Computed values

## hydrogen-terminated silicon (110) with one Si-H bond per top-layer atom, etch step (*Si)(*SiH)2SiH + HCl(g) → (*SiH)2SiHCl + *SiH (HCl breaking the Si-Si back bond), 1.25 nm² cell
HSE06-D3(BJ)//r2SCAN+rVV10 results
remark: not checked against measurements
adsorption energy before reaction (negative if bound): -0.17 eV
reaction energy (from the separated reactants to the product): -0.32 eV

## α-cristobalite SiO2(101) with 4.9 single silanols per nm², etch step (*O)Si(CH3)3 + HF(g) → *OH + SiF(CH3)3(g) (HF breaking the last Si-O back bond), 1.63 nm² cell
r2SCAN+rVV10 results
remark: not checked against measurements
adsorption energy before reaction (negative if bound): -0.73 eV
reaction energy (from the separated reactants to the separated products): -0.16 eV
reaction energy (from the separated reactants to the adsorbed products, before desorption): -0.75 eV
desorption energy of the gaseous product: 0.59 eV